According to r²SCAN, Cu<sub>2</sub>HgSnSe<sub>2</sub>S<sub>2</sub> (100) in C2, monoclinic (a half-occupied layer of Cu termination above SeS) has a mean tensile surface stress (τ<sub>11</sub> + τ<sub>22</sub>)/2 of 0.0 N/m.

According to HSE06, the Sn<sub>Hf</sub>-S<sub>O</sub> complex in monoclinic hafnia in P2<sub>1</sub>/c, monoclinic (remark: a level of S_O–Sn_Hf may be missing) has a binding energy of the complex for (S<sub>O</sub>-Sn<sub>Hf</sub>) (q = +4) formed from S<sub>O</sub> (q = +4) + Sn<sub>Hf</sub> (q = 0) (positive if bound) of 0.49 eV, a binding energy of the complex for (S<sub>O</sub>-Sn<sub>Hf</sub>) (q = +2) formed from S<sub>O</sub> (q = +2) + Sn<sub>Hf</sub> (q = 0) (positive if bound) of 0.28 eV, a binding energy of the complex for (S<sub>O</sub>-Sn<sub>Hf</sub>) (q = 0) formed from S<sub>O</sub> (q = 0) + Sn<sub>Hf</sub> (q = 0) (positive if bound) of 0.74 eV and a binding energy of the complex for (S<sub>O</sub>-Sn<sub>Hf</sub>) (q = -2) formed from S<sub>O</sub> (q = 0) + Sn<sub>Hf</sub> (q = -2) (positive if bound) of 0.64 eV.

At the r²SCAN level, silver plumbite (31-2) in C2/c, monoclinic (a half-occupied layer of Ag termination above O, from the bulk band edges) shows an electron affinity (EA) of 3.6 eV.

According to r²SCAN, ordered Sr<sub>0.25</sub>Ca<sub>0.75</sub>Mg<sub>2</sub> (0001) in R3m, rhombohedral (a half-occupied layer of Sr termination above 3 Mg and, on the other side, a half-occupied layer of Sr termination above Mg) has a surface energy averaged over both terminations of 0.73 J/m2 and a mean direction-averaged surface stress (tensile positive) of 0.5 N/m.